Relaxed structures from a DFT study of these cases:
- a regular As-As bond with added H and F near the interface of Al2O3 on As-terminated In0.5Ga0.5As(001)
- a regular As-As bond near the interface of Al2O3 on As-terminated In0.5Ga0.5As(001)

They can include metastable forms and reference structures, such as a clean host or a free molecule. Learned potentials proposed many of the starting structures, and made any amorphous part.

A periodic cell (Al58As56FGa24H5In24O81, charge -2), relaxed in HSE06:
249
Lattice="11.849 0 0 0 11.7451 0 -0.5169 -0.4714 31.2563" pbc="T T T"
As 0.912 0.736 0.24
As 7.963 2.135 0.154
As 4.191 4.762 0.2
As 8.135 7.775 0.285
As 10.693 4.889 0.4
H 5.284 5.807 0.356
As 0.704 6.549 0.462
As 9.627 9.726 0.623
As 3.471 9.366 0.655
In -0.008 2.8 1.543
In 5.819 8.767 1.543
In 5.772 2.987 1.616
Ga 2.682 11.513 1.59
Ga 8.553 0.063 1.683
In 11.741 8.654 1.848
Ga 2.664 5.774 1.869
Ga 9.047 5.973 1.867
As 4.168 1.357 2.973
As 10.118 1.43 3.076
As 7.424 4.443 3.088
As 4.236 7.234 3.168
As 7.299 10.228 3.173
As 1.466 4.163 3.266
As 1.429 10.174 3.287
As 10.2 7.336 3.493
In 5.713 -0.024 4.607
Ga 2.909 2.772 4.641
Ga 8.739 2.873 4.557
In 11.631 11.672 4.64
In 5.776 5.762 4.669
Ga 2.859 8.689 4.655
Ga 8.71 8.804 4.739
In -0.068 5.694 4.753
As 1.48 1.34 6.091
As 7.375 1.406 6.059
As 4.239 4.244 6.137
As 10.092 4.271 6.127
As 1.514 7.23 6.147
As 7.357 7.266 6.133
As 4.193 10.206 6.109
As 10.105 10.225 6.18
Ga 2.831 -0.104 7.601
Ga 8.735 -0.042 7.58
In -0.099 2.829 7.57
In 5.834 2.823 7.635
Ga 2.871 5.752 7.578
Ga 8.755 5.793 7.587
In -0.11 8.709 7.602
In 5.793 8.755 7.6
As 10.144 1.374 9.029
As 1.482 4.319 9.033
As 4.228 7.229 9.025
As 7.401 10.219 9.05
As 4.22 1.351 9.08
As 7.406 4.332 9.079
As 10.135 7.241 9.068
As 1.489 10.175 9.076
In -0.115 -0.081 10.525
Ga 8.81 2.847 10.505
Ga 2.859 2.873 10.511
In -0.116 5.756 10.546
Ga 2.879 8.675 10.515
Ga 8.768 8.748 10.529
In 5.834 -0.097 10.579
In 5.798 5.805 10.554
As 1.46 1.445 11.95
As 7.463 1.405 11.988
As 10.17 4.248 12.008
As 4.223 4.315 12.017
As 1.516 7.21 11.974
As 7.395 7.277 11.995
As 4.285 10.093 11.983
As 10.163 10.195 11.991
Ga 2.889 -0.08 13.266
Ga 8.758 5.745 13.392
In -0.068 8.697 13.423
Ga 8.842 -0.035 13.488
In 5.898 2.889 13.477
Ga 2.84 5.759 13.521
In -0.084 2.841 13.589
In 5.862 8.692 13.618
As 4.213 1.365 14.723
As 1.459 10.349 14.724
As 10.166 7.161 14.782
As 7.548 10.242 14.945
As 7.399 4.423 14.985
As 4.164 7.208 15.018
As 10.19 1.385 15.102
As 1.473 4.33 15.088
In 5.769 -0.052 16.241
Ga 2.848 8.986 16.199
Ga 9.003 8.698 16.324
Ga 2.878 2.667 16.372
Ga 8.798 2.99 16.462
In -0.247 5.798 16.497
In -0.01 -0.155 16.566
In 5.756 5.794 16.637
As 0.855 8.017 17.434
H 5.508 8.876 17.407
H 8.485 0.403 17.747
As 2.156 0.741 17.723
As 7.375 1.442 17.747
As 7.599 7.282 17.719
As 4.507 9.994 17.681
As 4.621 3.62 17.752
As 10.805 9.526 17.886
As 10.098 4.461 18.215
H 1.276 7.78 18.868
Al 3.045 3.888 19.486
Al 8.537 5.819 19.736
Al -0.141 3.633 19.847
O 1.418 4.568 19.783
O 9.5 11.362 19.801
O -0.042 1.841 19.912
O 6.761 5.832 19.939
Al 6.837 7.832 19.992
Al 1.563 0.983 20.061
O 6.683 9.631 20.14
Al 7.418 1.744 20.212
O 4.384 0.267 20.344
F 3.725 9.135 20.255
Al 10.305 0.995 20.389
O 9.108 2.332 20.441
Al 4.996 10.408 20.403
O 8.636 7.499 20.576
Al 8.083 10.674 20.561
O 2.752 2.432 20.713
O 3.785 5.078 20.668
O 6.028 2.754 20.758
Al 4.494 1.835 20.881
Al 5.406 5.721 20.999
O 7.182 0.285 21.087
Al 2.064 5.724 21.105
O 1.059 -0.219 21.216
O 5.42 7.468 21.22
O 8.796 4.914 21.428
O 2.509 7.356 21.525
O 11.189 3.696 21.599
O 0.285 6.273 21.64
Al 9.676 8.255 21.814
Al 3.984 8.351 21.941
O 11.416 8.806 21.888
Al 9.332 3.288 21.953
O 8.965 9.884 21.954
O 10.424 0.826 22.209
O 4.696 10.027 22.165
Al 0.578 10.313 22.317
Al 0.966 7.75 22.416
Al 6.172 3.266 22.524
O 6.261 5.071 22.473
O 4.4 2.587 22.575
O 1.917 4.662 22.557
O 7.806 2.529 22.665
Al 2.687 3.115 22.744
Al 0.13 4.883 22.662
Al 7.985 5.746 22.752
O 1.851 9.34 22.999
Al 9.711 11.088 22.983
O 9.087 7.122 23.089
Al 11.388 1.894 23.281
O 1.247 2.29 23.302
Al 4.82 10.975 23.619
O 10.091 3.029 23.659
O 3.986 7.712 23.728
O 11.296 10.742 23.719
O 5.902 0.755 23.82
Al 7.517 1.388 23.994
O 8.489 -0.104 24.08
O 1.115 7.308 24.14
O 3.547 0.498 24.158
O 8.322 4.818 24.272
O 11.426 5.134 24.345
O 6.085 3.204 24.37
O 6.102 9.981 24.436
Al 4.625 1.943 24.463
Al 2.514 8.563 24.541
O 3.142 3.233 24.631
O 6.913 6.766 24.581
Al 8.632 7.445 24.804
Al 9.907 4.319 24.906
Al 5.182 7.141 24.862
O 8.907 9.124 24.874
O 3.706 9.948 24.882
O -0.126 1.382 24.975
Al 6.609 4.851 24.992
Al 7.712 10.3 25.022
Al 1.482 2.317 25.208
Al -0.22 -0.32 25.318
O 4.902 5.433 25.278
Al 0.729 6.097 25.358
Al 2.968 -0.332 25.667
O 7.924 1.689 25.749
Al 3.459 4.55 25.815
O 1.261 10.708 25.887
O 2.367 5.864 25.984
O 9.567 6.66 26.036
Al 5.259 9.839 26.022
O 2.401 1.243 26.306
O 4.904 1.997 26.279
O 0.952 3.598 26.257
O 2.155 8.411 26.31
O 9.84 3.449 26.437
O 5.196 8.086 26.37
O 10.291 0.009 26.469
Al 9.534 1.66 26.555
Al 6.552 2.459 26.589
O 6.816 4.223 26.654
O 7.013 10.255 26.655
O 4.344 11.097 26.909
O 0.249 6.673 26.991
Al 10.509 7.489 27.265
O 11.086 9.189 27.268
Al 1.07 9.52 27.316
Al 3.475 1.99 27.527
O 3.414 3.81 27.474
Al 2.109 6.977 27.478
Al 1.091 3.607 27.987
Al 10.583 10.781 27.954
Al 5.151 7.612 28.088
O 9.366 1.918 28.335
O 6.884 2.044 28.274
Al 9.658 3.704 28.258
Al 6.73 4.869 28.28
O 3.782 6.514 28.273
Al 7.648 9.999 28.274
O 8.389 8.443 28.371
O 0.423 11.07 28.376
O 6.549 6.596 28.471
O 1.813 2.077 28.639
O 11.319 4.08 28.668
O 1.657 5.232 28.74
O 1.752 8.446 28.657
O 9.014 11.101 28.694
Al 4.726 11.216 28.657
O 8.423 4.894 28.761
O 4.68 9.152 28.834
O 4.437 1.326 28.905
O 10.294 6.738 28.881
Al 3.574 4.866 28.962
O 6.522 11.181 29.041
Al 7.968 0.824 29.096
O 5.404 4.093 29.145
Al 8.406 6.843 29.117
O 2.951 11.036 29.22
Al 1.507 0.418 29.339
Al -0.107 5.712 29.301
Al 5.697 2.358 29.574
Al 3.024 9.277 29.589
H 9.517 9.431 30.443

A periodic cell (Al58As56FGa24H5In24O81, charge +1, net moment 1 μB), relaxed in HSE06:
249
Lattice="11.849 0 0 0 11.7451 0 -0.5169 -0.4714 31.2563" pbc="T T T"
As 0.879 0.702 0.207
As 7.996 2.134 0.223
As 4.179 4.747 0.223
As 8.112 7.758 0.277
As 10.647 4.841 0.408
H 5.277 5.778 0.43
As 0.662 6.501 0.525
As 3.428 9.312 0.623
As 9.592 9.706 0.648
In 11.804 2.749 1.532
In 5.77 8.743 1.531
In 5.728 2.935 1.635
Ga 2.633 11.457 1.564
Ga 8.522 0.034 1.712
Ga 2.629 5.729 1.895
Ga 8.994 5.935 1.857
In 11.683 8.616 1.873
As 4.102 1.306 2.957
As 10.083 1.399 3.086
As 7.37 4.409 3.084
As 4.186 7.209 3.167
As 7.242 10.192 3.168
As 1.411 4.113 3.264
As 1.383 10.138 3.277
As 10.131 7.291 3.496
Ga 8.679 2.837 4.539
Ga 2.845 2.717 4.624
In 5.708 5.718 4.649
Ga 2.793 8.648 4.641
In 11.575 11.621 4.625
In 5.638 11.673 4.588
In 11.713 5.641 4.729
Ga 8.634 8.761 4.722
As 7.301 1.367 6.032
As 1.409 1.294 6.077
As 4.162 4.204 6.114
As 10.016 4.236 6.116
As 1.434 7.189 6.123
As 7.274 7.228 6.115
As 4.109 10.171 6.098
As 10.027 10.186 6.157
Ga 8.647 -0.084 7.536
In 11.665 2.775 7.527
Ga 2.784 5.704 7.533
Ga 8.663 5.755 7.548
In 5.754 2.78 7.588
In 5.694 8.704 7.562
In 11.645 8.659 7.554
Ga 2.741 11.598 7.577
As 4.128 1.325 9.047
As 10.047 1.335 8.995
As 1.39 4.272 8.993
As 7.313 4.293 9.047
As 4.124 7.18 8.997
As 10.027 7.21 9.034
As 1.379 10.128 9.045
As 7.293 10.182 9.006
Ga 8.714 2.811 10.445
Ga 2.753 8.616 10.45
In 5.731 -0.128 10.514
In 11.614 -0.136 10.471
Ga 2.765 2.839 10.455
In 11.611 5.693 10.458
In 5.692 5.752 10.498
Ga 8.634 8.704 10.461
As 1.349 1.408 11.884
As 7.346 1.388 11.94
As 1.366 7.15 11.911
As 4.162 10.053 11.903
As 9.992 10.175 11.941
As 10.06 4.211 11.969
As 4.108 4.285 11.999
As 7.274 7.23 11.959
Ga 2.756 -0.14 13.151
Ga 8.628 5.687 13.326
In 11.556 8.593 13.288
Ga 8.695 -0.041 13.429
In 5.811 2.877 13.425
Ga 2.681 5.723 13.443
In -0.184 2.798 13.501
In 5.715 8.664 13.512
As 1.25 10.271 14.531
As 4.138 1.264 14.621
As 10.008 7.083 14.762
As 3.997 7.205 14.938
As 7.391 10.204 14.887
As 10.078 1.376 15.043
As 1.375 4.252 15.048
As 7.313 4.388 14.983
Ga 2.549 8.888 16.026
In 5.743 -0.019 16.245
Ga 2.889 2.622 16.223
Ga 8.857 8.672 16.231
In 11.513 5.738 16.422
In -0.242 11.413 16.355
Ga 8.715 2.947 16.455
In 5.527 5.7 16.482
H 5.911 8.839 17.185
As 0.667 7.97 17.388
As 3.606 10.645 17.429
As 6.889 7.726 17.487
As 1.935 0.65 17.6
H 8.47 0.317 17.727
As 4.611 3.528 17.657
As 7.366 1.364 17.773
As 10.618 9.473 17.836
As 10.059 4.454 18.197
H 1.155 7.788 18.806
Al 3.116 3.928 19.43
O 0.058 1.961 19.738
O 1.518 4.663 19.723
Al -0.051 3.752 19.845
O 6.941 5.781 19.807
Al 7.001 7.762 19.948
O 9.684 11.402 19.881
Al 1.593 1.026 20.02
Al 8.688 5.559 19.957
F 4.365 9.295 20.085
O 6.996 9.545 20.12
Al 7.452 1.661 20.238
O 4.527 0.255 20.296
Al 10.452 1.086 20.396
O 9.103 2.317 20.364
O 2.827 2.379 20.4
O 8.843 7.345 20.38
O 3.913 5.119 20.56
Al 5.542 10.634 20.646
Al 8.336 10.616 20.586
O 6.076 2.677 20.768
Al 4.486 1.832 20.858
Al 5.571 5.668 20.908
O 7.115 0.083 20.957
Al 2.216 5.832 21.036
O 0.99 -0.125 21.172
O 5.637 7.407 21.185
O 2.685 7.515 21.368
O 8.889 4.77 21.55
O 11.312 3.828 21.566
O 0.447 6.376 21.57
Al 9.833 8.109 21.66
Al 4.238 8.405 21.818
O -0.354 8.828 21.836
O 9.062 9.704 21.948
Al 9.502 3.061 22.011
O 10.532 1.286 22.143
O 4.905 10.068 22.227
Al 1.137 7.866 22.326
Al 0.547 10.393 22.291
O 6.366 5.011 22.389
O 4.378 2.64 22.525
Al 6.24 3.211 22.521
O 2.073 4.809 22.523
Al 0.251 4.999 22.636
O 7.881 2.426 22.666
Al 8.05 5.657 22.825
Al 2.811 3.328 22.994
O 9.171 7.081 23.005
O 1.877 9.47 22.96
Al -0.34 2.009 23.36
O 1.349 2.487 23.387
Al 9.589 10.367 23.463
O 4.096 7.789 23.642
O 10.205 3.132 23.746
O 11.275 10.772 23.725
Al 4.866 11.011 23.699
O 5.964 0.791 23.799
Al 7.607 1.345 24.029
O 1.266 7.363 24.035
O 8.505 -0.179 24.114
O 3.618 0.553 24.208
O 6.125 3.237 24.342
O -0.329 5.247 24.326
O 8.38 4.845 24.381
Al 4.717 1.968 24.53
O 6.986 6.821 24.474
Al 2.594 8.634 24.486
O 6.132 10.032 24.543
O 3.278 3.308 24.739
Al 8.69 7.447 24.713
O 8.941 9.203 24.685
Al 5.255 7.183 24.806
O 3.753 9.994 24.893
O 0.019 1.391 24.982
Al 10.021 4.393 24.971
Al 6.665 4.828 25.055
Al 7.693 10.349 25.169
Al -0.156 -0.277 25.331
Al 1.556 2.357 25.296
O 4.995 5.487 25.286
Al 0.825 6.232 25.308
Al 3.024 -0.289 25.71
O 7.974 1.676 25.783
Al 3.57 4.633 25.912
O 1.324 10.744 25.866
O 2.426 5.898 25.974
O 9.614 6.799 26.001
Al 5.26 9.821 26.102
O 4.995 2 26.326
O 0.99 3.613 26.322
O 5.233 8.068 26.349
O 2.207 8.437 26.257
O 2.487 1.282 26.361
O 10.339 0.054 26.466
O 9.895 3.494 26.493
Al 9.583 1.707 26.611
Al 6.629 2.438 26.69
O 6.847 4.204 26.704
O 7.073 10.158 26.764
O 0.298 6.762 26.918
O 4.4 11.122 26.944
O 11.125 9.249 27.235
Al 10.565 7.537 27.288
Al 1.122 9.543 27.282
O 3.499 3.849 27.526
Al 2.144 7.006 27.474
Al 3.542 2.029 27.597
Al 1.135 3.633 28.044
Al 10.653 10.831 27.974
Al 5.2 7.611 28.082
Al 9.719 3.72 28.339
Al 6.778 4.889 28.325
O 3.827 6.526 28.271
O 0.503 11.108 28.346
O 9.429 1.933 28.382
O 6.956 2.051 28.359
O 6.611 6.621 28.449
O 8.515 8.442 28.406
Al 7.727 9.981 28.392
O 1.803 8.481 28.616
O 1.893 2.113 28.687
O -0.469 4.079 28.745
O 1.685 5.293 28.745
O 9.083 11.119 28.724
Al 4.79 11.242 28.703
O 8.475 4.921 28.781
O 4.729 9.164 28.806
O 4.514 1.348 28.947
O 10.379 6.73 28.877
Al 3.62 4.904 29.02
Al 8.481 6.84 29.148
O 6.586 11.18 29.1
Al 8.037 0.83 29.179
O 5.467 4.12 29.21
O 3.018 11.061 29.252
Al 1.565 0.438 29.362
Al -0.058 5.709 29.387
Al 3.069 9.292 29.578
Al 5.755 2.385 29.655
H 9.511 9.426 30.478

A periodic cell (Al58As56FGa24H5In24O81, charge -1, net moment 1 μB), relaxed in HSE06:
249
Lattice="11.849 0 0 0 11.7451 0 -0.5169 -0.4714 31.2563" pbc="T T T"
As 4.069 4.789 0.171
As 0.932 0.667 0.251
As 8.149 7.679 0.307
As 8.424 1.889 0.407
As 10.636 4.751 0.422
H 5.258 5.705 0.412
As 0.62 6.444 0.514
As 3.501 9.321 0.625
As 9.662 9.594 0.677
In 5.899 2.767 1.321
In 5.83 8.699 1.543
In 11.79 2.678 1.582
Ga 2.717 11.46 1.601
Ga 8.707 11.644 1.806
Ga 2.62 5.747 1.873
Ga 9.006 5.845 1.89
In 11.736 8.551 1.898
As 4.22 1.325 2.905
As 7.363 4.277 3.009
As 10.194 1.307 3.233
As 4.219 7.179 3.171
As 7.302 10.132 3.209
As 1.446 4.094 3.254
As 1.442 10.094 3.283
As 10.161 7.227 3.509
Ga 8.71 2.79 4.541
Ga 2.922 2.703 4.582
In 5.758 5.638 4.594
In 5.68 11.655 4.569
In 11.751 5.593 4.749
Ga 2.846 8.62 4.657
Ga 8.673 8.697 4.748
In 11.692 11.55 4.73
As 7.328 1.333 6.048
As 1.506 1.289 6.103
As 4.201 4.185 6.113
As 10.034 4.204 6.13
As 1.465 7.165 6.132
As 7.292 7.162 6.11
As 4.152 10.162 6.105
As 10.062 10.13 6.192
In 11.698 2.742 7.523
Ga 2.815 5.684 7.537
In 5.727 8.669 7.549
Ga 8.677 11.629 7.548
In 5.78 2.755 7.596
Ga 8.689 5.726 7.564
In 11.681 8.617 7.591
Ga 2.801 11.587 7.609
As 10.072 1.313 9.004
As 1.408 4.258 8.993
As 4.144 7.175 9.002
As 7.309 10.156 9.011
As 4.163 1.319 9.086
As 7.33 4.274 9.063
As 10.043 7.185 9.061
As 1.407 10.119 9.063
In 5.759 -0.151 10.54
In 11.627 -0.155 10.497
Ga 2.776 2.839 10.473
Ga 8.733 2.792 10.457
In 5.707 5.748 10.508
In 11.633 5.67 10.478
Ga 2.776 8.611 10.472
Ga 8.651 8.695 10.479
As 1.348 1.415 11.893
As 1.372 7.148 11.925
As 4.17 10.055 11.931
As 7.362 1.383 11.959
As 10.066 4.201 11.986
As 4.112 4.301 12.005
As 7.284 7.228 11.972
As 9.988 10.168 11.967
Ga 2.758 -0.115 13.175
Ga 8.637 5.689 13.345
In 11.563 8.592 13.314
In 5.808 2.886 13.424
Ga 8.689 -0.046 13.469
In -0.186 2.793 13.531
Ga 2.688 5.733 13.47
In 5.733 8.664 13.539
As 1.244 10.281 14.529
As 4.157 1.287 14.615
As 10.009 7.08 14.791
As 3.984 7.233 14.948
As 7.366 10.234 14.933
As 7.299 4.4 14.993
As 10.072 1.378 15.08
As 1.365 4.257 15.072
Ga 2.645 9.033 16.044
Ga 2.873 2.594 16.222
Ga 8.853 8.692 16.242
In 5.553 -0.128 16.3
In -0.213 11.428 16.384
Ga 8.657 2.93 16.475
In 5.504 5.722 16.485
In 11.52 5.758 16.479
H 5.903 8.852 17.176
As 0.709 8.003 17.368
As 6.877 7.74 17.5
As 1.97 0.635 17.615
H 8.381 0.315 17.71
As 4.57 3.556 17.662
As 3.603 10.544 17.712
As 7.279 1.359 17.767
As 10.63 9.471 17.839
As 10.01 4.484 18.257
H 1.155 7.807 18.801
Al 3.067 3.935 19.428
O 9.568 -0.25 19.772
O 1.452 4.632 19.759
O 6.913 5.831 19.835
O 0.012 1.923 19.88
Al -0.12 3.718 19.879
Al 1.598 1.007 20.026
Al 8.662 5.678 20.015
Al 6.951 7.807 19.964
O 6.926 9.587 20.122
Al 7.43 1.683 20.229
F 4.295 9.266 20.177
O 4.469 0.272 20.36
O 2.796 2.401 20.419
O 8.798 7.458 20.42
Al 10.398 1.045 20.498
O 9.103 2.32 20.534
Al 8.274 10.664 20.532
O 3.868 5.129 20.563
Al 5.475 10.646 20.671
O 6.049 2.714 20.758
Al 4.461 1.864 20.855
Al 5.525 5.7 20.92
O 7.067 0.123 20.967
Al 2.17 5.814 21.054
O 1.111 -0.15 21.217
O 5.608 7.433 21.212
O 2.657 7.48 21.405
O 11.194 3.802 21.608
O 8.79 4.945 21.647
O 0.405 6.364 21.581
Al 9.833 8.244 21.689
O -0.315 8.873 21.825
Al 4.193 8.412 21.853
O 9.105 9.869 21.896
Al 9.334 3.284 22.044
O 10.528 0.792 22.275
Al 1.114 7.852 22.344
O 4.883 10.071 22.261
Al 0.622 10.398 22.345
O 6.272 5.06 22.429
O 4.342 2.66 22.522
Al 6.159 3.273 22.505
O 2.002 4.766 22.528
Al 0.192 4.987 22.633
O 7.796 2.538 22.698
Al 2.748 3.283 22.984
Al 7.922 5.874 22.953
O 9.26 7.173 23.014
O 1.926 9.424 22.993
Al 11.431 1.875 23.346
Al 9.687 10.816 23.268
O 1.273 2.443 23.387
O 10.112 3.019 23.702
O 4.104 7.763 23.668
Al 4.854 11.018 23.716
O 5.91 0.801 23.832
O 11.381 10.72 23.808
O 1.243 7.323 24.043
O 8.508 0.061 24.107
Al 7.487 1.509 24.106
O 3.572 0.547 24.22
O 7.068 7.044 24.234
O 6.095 3.175 24.35
O 11.443 5.193 24.32
O 8.311 4.857 24.431
Al 2.615 8.594 24.514
O 6.176 10.088 24.527
Al 4.665 1.953 24.569
Al 8.758 7.732 24.638
O 9.028 9.457 24.55
O 3.259 3.324 24.727
Al 5.363 7.213 24.756
Al 9.965 4.304 24.929
O 3.775 9.983 24.918
O -0.041 1.371 25.011
Al 7.752 10.501 25.102
Al 6.666 4.643 25.152
Al 1.485 2.349 25.296
O 5.102 5.506 25.303
Al 0.797 6.169 25.29
Al -0.161 -0.308 25.401
Al 3.026 -0.297 25.734
O 7.861 1.665 25.915
Al 3.601 4.661 25.891
O 2.425 5.896 25.935
O 1.341 10.757 25.94
O 9.518 7.018 25.988
Al 5.334 9.854 26.09
O 0.933 3.641 26.288
O 5.337 8.088 26.313
O 2.201 8.437 26.277
O 2.458 1.299 26.35
O 4.953 2.022 26.372
O 10.31 0.051 26.509
O 9.851 3.462 26.474
Al 9.516 1.677 26.651
O 7.138 10.253 26.721
O 6.819 4.104 26.802
Al 6.558 2.347 26.93
O 0.262 6.759 26.866
O 4.435 11.145 26.929
Al 10.562 7.574 27.255
O 11.129 9.272 27.27
Al 1.124 9.555 27.323
O 3.435 3.886 27.512
Al 2.116 6.998 27.459
Al 3.467 2.067 27.605
Al 1.108 3.684 28.011
Al 5.208 7.623 28.041
Al 10.629 10.838 28.024
O 3.819 6.552 28.202
Al 9.689 3.725 28.346
O 9.365 1.957 28.401
Al 6.75 4.879 28.387
O 6.596 6.611 28.444
Al 7.697 10.042 28.382
O 0.473 11.133 28.383
O 8.415 8.491 28.477
O 6.884 2.094 28.626
O 1.784 8.471 28.634
O 1.832 2.146 28.67
O 11.35 4.118 28.713
O 1.637 5.371 28.682
Al 4.76 11.271 28.694
O 8.46 4.934 28.791
O 10.344 6.769 28.84
O 4.719 9.166 28.767
O 9.066 11.137 28.767
O 4.436 1.369 28.934
Al 3.589 4.966 29.017
Al 8.444 6.869 29.142
O 6.543 11.212 29.103
O 5.375 4.177 29.208
O 2.99 11.052 29.216
Al 8.033 0.835 29.321
Al 1.548 0.456 29.382
Al -0.097 5.749 29.371
Al 3.075 9.283 29.571
Al 5.544 2.457 29.811
H 9.533 9.378 30.505
